Task: estimate the HSE06 result for the (010) surface of H-LaBO3 in P21/m (10.3 Å film).
Answer: E_vac − E_CBM 2.00 eV

Q: What does MEAM (force field) give for the (0001) face of 4H-Ag in P63/mmc, hexagonal (slab thickness = 16.7 Å)?
A: The surface energy σ is 0.83 J m⁻².
Measurements on Ag (Fm-3m) find a mean surface energy of 1.14 J/m² (crystal-vapour).

Task: estimate the PBE result for a neutral vacancy on the Cd sublattice in SnCd2O4 in Fd-3m, cubic (28-atom cell, chemical potentials of the pure elements) (remark: doubtful: it includes the strain energy of another functional's geometry).
Answer: ΔE_f 5.10 eV

Task: estimate the PW91 result for the (11-20) face of δ-WN in P-6m2, hexagonal (slab thickness = 8.6 Å) (remark: doubtful: it includes the strain energy of another functional's geometry).
Answer: surface energy σ 1.62 J m⁻²

Task: estimate the MS2 result for the (100) surface of Ga4AlP4As in Imm2 (7.8 Å film).
Answer: E_vac − E_CBM 4.17 eV

Q: What does WC give for the (010) face of SnGeSi4 in Imm2, orthorhombic (12.0-Å-thick slab passivated with hydrogen) (remark: doubtful: it includes the strain energy of another functional's geometry)?
A: The γ (relative to bulk and molecular H2) is 0.201 J m⁻².

Task: estimate the r2SCAN result for Al6As2PSb3 in P31m, trigonal.
Answer: CBM effective mass 0.15 m_0

Task: estimate the PET-OMat-S (machine-learned potential) result for Hf2TaGe4Si2 in C222.
Answer: Voigt–Reuss–Hill shear modulus 85.67 GPa, E_Hill 212.0 GPa, max. Γ phonon freq. (computed cell) 346.6 cm-1 and mixing energy relative to Ta3Ge4Si2 and Hf3Ge4Si2 in the C222 structure -5.011 meV per atom

Task: estimate the LDA result for a neutral B interstitial in OsO2 in P42/mnm (24-atom cell).
Answer: near-Fermi-level density of states (DOS, window half-width ≈ 0.4 eV) 0.465 states/eV per atom

Task: estimate the PET-MAD-S 1.6 (machine-learned potential) result for the (110) face of B2 W0.5Mo0.5 (slab thickness = 17.8 Å).
Answer: surface energy σ 3.23 J m⁻²

Q: What does r2SCAN give for a substitutional Zn impurity at the Ga site (site 1 of 5) in AlGa5PAs5 in Pm, monoclinic (substitution level 1/10) (remark: doubtful: it includes the strain energy of another functional's geometry)?
A: The substitutional energy is 0.84 eV.

Task: estimate the SevenNet-0 (machine-learned potential) result for PtNiSi in I-4m2.
Answer: polycrystalline P-wave velocity 4.485 km/s, v_t (polycrystal) 1.586 km/s and Debye temperature Θ_D from the average sound velocity 221.4 K

Task: estimate the PBE result for the (11-20) surface of In2PSb in R3m (6.6 Å film).
Answer: E_vac − E_CBM 4.52 eV

Task: estimate the HSE06 result for a substitutional Zn impurity at the Ga site in GaScYN3 in P3m1, trigonal (substitution level 1/4) (remark: doubtful).
Answer: net spin magnetic moment per cell 0.250 Bohr magnetons and maximum spin magnetic moment on a single atom 0.031 Bohr magnetons

Task: estimate the HSE06@PBE result for the (100) face of ordered Mg0.5Zn0.5F2 in Cmmm, orthorhombic (slab thickness = 13.4 Å).
Answer: E_vac − E_VBM 10.85 eV

Task: estimate the PBE+D3(BJ) result for a substitutional Cl impurity at the Se site (site 1 of 4) in Pt3Se4Te2 in P3m1, trigonal (substitution level 1/16).
Answer: near-Fermi-level density of states (DOS, window half-width ≈ 0.4 eV) 0.333 states/eV per atom

Q: What does SevenNet-l3i5 (machine-learned potential) give for a substitutional N impurity at the O site (next to 2 Sn) in TiSnBa2O6 in P4mm, tetragonal (substitution level 1/24)?
A: The substitutional energy is 4.89 eV.

Task: estimate the mBJ result for BiTlF4 in P-421m, tetragonal (remark: doubtful).
Answer: CBM effective mass 0.93 m_0

Task: estimate the PBEsol result for a neutral vacancy on the B sublattice in AlBN2 in P-4m2, tetragonal (64-atom cell, chemical potentials of the pure elements).
Answer: ΔE_f 6.92 eV

Task: estimate the PBEsol result for the (0001) face of beta-Si3N4 in P63/m, hexagonal (slab thickness = 7.3 Å).
Answer: average nearest-neighbor distance 1.687 Å, geometric slab thickness excluding atomic radii 6.422 Å and shortest interatomic distance 1.614 Å

Task: estimate the r2SCAN result for NbW3S7Se in P3m1, trigonal.
Answer: near-Fermi-level density of states (DOS, window half-width ≈ 0.4 eV) 0.200 states/eV per atom

Q: What does PBEsol give for ordered Mg0.5Zn0.5Se in P3m1, trigonal?
A: The V/N is 24.3 A^3/atom.

Q: What does HSE03 give for VTiO4 in Cm, monoclinic?
A: The net magnetic moment μ is 0.17 μ_B/atom.

Task: estimate the SevenNet-0 (machine-learned potential) result for Ni3AlBe2 in P-3m1, trigonal.
Answer: v_t (polycrystal) 2.308 km/s and Debye temperature Θ_D from the average sound velocity 361.7 K

Task: estimate the PBEsol result for the (10-10) face of NiCr3Sb4 in P-3m1, trigonal (slab thickness = 3.4 Å).
Answer: work function 4.61 eV

Task: estimate the PBEsol result for a substitutional Sb impurity at the Sn site (site 2 of 2) in a sheet of ordered Sn0.75Si0.25S2 (substitution level 1/6).
Answer: substitutional energy 0.95 eV

Task: estimate the LDA result for a neutral In antisite on the Se site (site 3 of 3) in ordered In0.75Ga0.25Se0.75S0.25 in P3m1, trigonal (simulation box of 32 atoms) (remark: doubtful).
Answer: net spin magnetic moment per cell 0.017 Bohr magnetons and maximum spin magnetic moment on a single atom 0.001 Bohr magnetons

Q: What does LDA give for ordered NbWS1.5Se2.5 in P3m1, trigonal (remark: doubtful: it includes the strain energy of another functional's geometry)?
A: The E_form is -0.86 eV atom⁻¹.

Task: estimate the HSE06@PBE result for a neutral In antisite on the Ga site in ordered In0.5Ga0.5AlO3 in R3, rhombohedral (simulation box of 40 atoms).
Answer: calculated largest energy gap near the Fermi level 4.559 eV and calculated HOMO-LUMO gap 4.559 eV

Task: estimate the PBEsol result for the (001) surface of rutile SnO2 in P42/mnm (6.4 Å film).
Answer: E_vac − E_CBM 6.11 eV
Experiment gives SnO2 (P42/mnm) an electron affinity of 4.5 eV.

Task: estimate the rVV10 result for AlB2N3 in Amm2, orthorhombic.
Answer: max. Γ phonon freq. (computed cell) 1168 cm-1

Q: What does PET-MAD-S 1.6 (machine-learned potential) give for a substitutional Ta impurity at the vanadium site in VZr3C4 in Pm-3m, cubic (substitution level 1/4)?
A: The substitutional energy is -1.45 eV.